Computed values

short-circuited Cr/BaTiO3/Cr heterostructure (tetragonal P4mm film, all layers (001)-oriented), 16 cation planes thick, ending in TiO2 below and BaO above, bcc Cr strained to fit the film, abrupt single-domain model, polarized away from the top interface, reached by spontaneous reversal from the opposite polarity, planes counted from the interface that the polarization points away from; r2SCAN+rVV10 (remark: not checked against measurements); out-of-plane polar shift between the cation and anion sublattices at cation layer 13: 0.11 Å; out-of-plane polar shift between the cation and anion sublattices at cation layer 14: 0.12 Å; out-of-plane polar shift between the cation and anion sublattices at cation layer 15: 0.10 Å; out-of-plane polar shift between the cation and anion sublattices at cation layer 16: 0.08 Å